Computed values

Formula  Space group  System  Functional  Remark  Result
monoclinic indium gallium zinc oxide  P2/m, No. 10  Si_Ga-Li_Zn, Ga and Zn ordered in rows, charge 0, atom: Li with 5 O at 1.95 to 2.41 Å, part of the defect  r²SCAN ΔSCF  such values missed their lab check, which had only other elements  Li 1s core-level shift with respect to Li_Zn in the -1 charge state 0.60 eV; Li 1s BE shift due to initial-state effects, relative to the Li-on-Zn defect at q = -1 0.54 eV; Li 1s XPS shift due to final-state effects (referenced to lithium substituting for zinc in the -1 charge state) 0.06 eV
amorphous HfO2 with 6.7 OH per nm²  -  Cl atom (bonded to Mo) of intact adsorbed MoO2Cl2, coverage 0.84 per nm²  r²SCAN on r²SCAN+rVV10 geometries  one small patch, and a learned potential made the glass  ground-state partial charge on Cl from Bader analysis -0.50 e; Bader charge on core-ionised Cl, counting the hole's positive charge 0.11 e; adsorbate's uptake of Bader electrons in response to core ionisation (overstates the charge transfer) 0.25
(0001) plane of low quartz (α-SiO2) with a silanol number of 9.7 OH/nm² (all geminal)  -  ordered monolayer of the silanetriol C6H8O3Si (O-H* + R-Si(OH)3 → O-Si(OH)2R* + H2O, R = phenyl), molecular coverage 3.25 nm⁻², 2 per periodic cell  rev-vdW-DF2  this kind of calculation missed its lab check; such changes were mostly too negative; the silanes aren't cross-linked  ΔWF upon coating (vacuum-level offset, band bending not included) -1.48 eV
hexagonal tantalum(III) nitride  P-6m2, No. 187  F bound to the N vacancy  PBEsol on rescaled r²SCAN geometries  not checked against measurements  log10 of the vacancy-to-host-atom ratio at which half of the fluorine is trapped at 100 °C -46.0; log10 of the vacancy-to-host-atom ratio at which half of the fluorine is trapped at 400 °C -25.9; log10 of the vacancy-to-host-atom ratio at which half of the fluorine is trapped at 800 °C -16.7
C96H54 model of a-C:H at 36 at% H  -  one HCl molecule, migration bottleneck of one amorphous cell, 17 C in the ring, nearest atom of the unperturbed glass 1.51 Å from the centre, shortest contact H···C = 1.92 Å  transition-state theory on r²SCAN+rVV10  not checked against measurements; the glass is a bond-switching model; for the intact gas, which may also react with the glass; uncertain by an order of magnitude or more; a real film may be far more permeable  log10 of that cell's dilute-gas permeability in mol/(m s Pa) at 200 °C -42.5; log10 of that cell's dilute-gas permeability in mol/(m s Pa) at 400 °C -34.5
asymmetric (-10 -3 -1)/(9 4 -3) grain boundary with 54° misorientation in θ-CuAl2  -  -  r²SCAN  -  largest interstitial void radius (void center to nearest nucleus) 2.17 Å
cementite-type Pd3P  -  r2SCAN-relaxed structure, c < a < b  GGA-PBEsol  -  G/A (ballistic) across (111) 0.443 ×10¹⁵ S/m²
hexagonal indium mononitride  P63mc, No. 186  Sb_In at the (0001) I1 stacking fault, net charge 0 e  r²SCAN  not checked against measurements; the reference site may not be converged; the charge may not stay on the guest  segregation energy at the site closest to the fault plane (negative = bound) -0.067 eV; change in fault energy per 1% of sites, estimated for a dilute random solid solution -0.2 mJ/m²
splitting of surface-bound Mo(N(CH3)2)4 into the adsorbates Mo(CH3NCH2)(N(CH3)2)3 and H on the (110) face of molybdenum carrying 14.3 preadsorbed silicon atoms per nm²  -  supercell area of 1.75 nm²  r²SCAN+rVV10//rev-vdW-DF2  the same calculation in rev-vdW-DF2 missed its lab check on clean surfaces' barriers; includes a transfer of charge that depends on the cell, and is probably overstated  transition-state energy relative to the adsorbed reactant 0.74 eV
the gas-phase dissociative electron attachment e⁻ + CuHF → CuF⁻ + H  -  -  ωB97M-V//ωB97X-D3(BJ)  not checked against measurements  0 K thermochemical threshold energy 0.70 eV
an isolated pair of neutral Mn and Au atoms  -  lowest electronic state found, relative to the separate atoms  scalar-relativistic ωB97M-V  not checked against measurements  V(r = 1.3 Å) 43.18 eV; V(r = 1.4 Å) 28.37 eV; V(r = 1.5 Å) 18.62 eV; V(r = 1.6 Å) 11.61 eV; V(r = 1.8 Å) 3.731 eV; V(r = 2 Å) 0.314 eV
clean (111) facet of Cu  -  reaction Ru(EtCp)2 → C14H17Ru* + H* (by C-H scission; Ru(EtCp)2 = bis(ethylcyclopentadienyl)ruthenium) at a full inhibitor layer of pyridine (bound by pyridine → C5H4N* + ½ H2; 4.7 per nm²), surface cell area 1.48 nm²  r²SCAN+rVV10  the inhibitors move aside, over an unknown barrier  dTS(C–H), reacting atoms 1.91 Å; dTS(H–Cu), reacting atoms 1.61 Å; dTS(C–Cu), reacting atoms 2.25 Å